## ordered HgTeSe1.5S0.5 (Cm, monoclinic), +1.5% biaxial strain parallel to (001), zero out-of-plane strain
HSE06+D3(BJ) results
calculated E_g (direct): 1.049 eV
E_strain: 4.395 meV per atom
average of the two in-plane principal stresses (tension taken as positive): 1.775 GPa

## KAuSeS (Pmc21)
optB88-vdW results
ΔE_f: -0.7 eV atom⁻¹